Calculated properties

At the rVV10 level, Sn4Te5Se3 in P3m1 shows an energy of formation of -0.16 eV per atom.

At the LDA level, NaLi2Au3C6 in R32 shows an energy of formation of 0.51 eV per atom.

According to PET-OMAD-S (machine-learned potential), Ta3NbV2N6 in P-6 has an energy of formation of -1.21 eV per atom.

According to LDA, NiS2 in Pnnm has an energy of formation of -0.50 eV per atom. Experimentally, NiS2 (Pa-3) has a formation enthalpy of -131.4 kJ/mol, or -0.454 eV/atom (298 K).

According to RPA@r²SCAN, Sr2H3Br in P-3m1 has an energy of formation of -1.15 eV per atom.

According to PBEsol, Mg4LaAl3 in P4/mmm has an energy of formation of -0.10 eV per atom.

At the r2SCAN level, Hf2GaBi3 in P-4m2 shows an energy of formation of -0.20 eV per atom.

According to HSE06, Ba2LaNbO6 in I4/m has an energy of formation of -3.18 eV per atom.

According to PET-OMat-S (machine-learned potential), Ca3ZnAl3Ge2 in P-62m has an energy of formation of -0.47 eV per atom.

According to vdW-DF2, Mg4CdSSe4 in Imm2 has an energy of formation of -1.32 eV per atom.

At the MACE-MPA-0 (machine-learned potential) level, ScCd3AlO6 in R3m shows an energy of formation of -2.11 eV per atom.

At the MACE-MPA-0 (machine-learned potential) level, Sn4S7O in P1 shows an energy of formation of -0.42 eV per atom.

At the r2SCAN level, ScPdAuSn in F-43m shows an energy of formation of -0.73 eV per atom.

At the PET-OMat-S (machine-learned potential) level, MgLaY in I4mm shows an energy of formation of -0.05 eV per atom.

At the SevenNet-l3i5 (machine-learned potential) level, KAg2CuO2 in I4/mmm shows an energy of formation of -0.44 eV per atom.

At the LDA level, Sn2Pt2S7Te in Cm (remark: doubtful: it includes the strain energy of another functional's geometry) shows an energy of formation of -0.48 eV per atom.

At the r2SCAN level, Cu2HgSnSSe3 in Cm shows an energy of formation of -0.35 eV per atom.

According to PET-OMat-S (machine-learned potential), PdAgAl2 in P4/mmm has an energy of formation of -0.46 eV per atom.

According to HSE06, CaInAlF6 in P312 has an energy of formation of -3.37 eV per atom.

At the optPBE-vdW level, CaIr3B in Pm-3m shows an energy of formation of -0.35 eV per atom.

According to PBEsol, In5AlN3P3 in P3m1 has an energy of formation of -0.08 eV per atom.

According to RPA@r²SCAN, hexagonal ZnTe in P6_3mc has an energy of formation of -0.62 eV per atom. In experiments on ZnTe (F-43m), the formation enthalpy is -28.1 kcal/mol, or -0.609 eV/atom (298 K).

At the AM05 level, MgPt2Si2 in C2/m shows an energy of formation of -0.73 eV per atom.

According to PET-OMAD-S+D3(BJ) (machine-learned potential), Ba4MgSe5 in R-3m has an energy of formation of -1.85 eV per atom.

At the HSE06 level, ZrPdSi2 in R-3m shows an energy of formation of -0.72 eV per atom.

At the rev-vdW-DF2 level, Rb3AgTe in P6_3/m (remark: doubtful: it includes the strain energy of another functional's geometry) shows an energy of formation of -0.57 eV per atom.

According to PBEsol, Pt2SeS in Fmmm has an energy of formation of -0.33 eV per atom.

At the PET-OMAD-S (machine-learned potential) level, PbSn2Se2Te in P3m1 shows an energy of formation of -0.42 eV per atom.

According to r2SCAN, Pt6Te3Se in R3 has an energy of formation of -0.22 eV per atom.

According to r2SCAN, In2AlBAs4 in Amm2 has an energy of formation of -0.17 eV per atom.

At the MS1 level, SrAl2O4 in Ama2 shows an energy of formation of -3.21 eV per atom. As measured, SrAl2O4 (SOL-A) has a formation enthalpy of -559.4 kcal/mol, or -3.465 eV/atom (298 K).

At the vdW-DF-cx level, TiNbRu4Rh2Al4 in C2/m (remark: doubtful: it includes the strain energy of another functional's geometry) shows an energy of formation of -0.75 eV per atom.